LiBiO3 [C2/m] by DD-RSH-CAM -> calculated Eg (DD-RSH-CAM) 3.81 eV; vs lab value: LiBiO3 (Pccn): optical gap = 1.8 eV (diffuse reflectance)
Be7Te5Se2 [P21] by DD-RSH-CAM -> calculated Eg (DD-RSH-CAM) 3.43 eV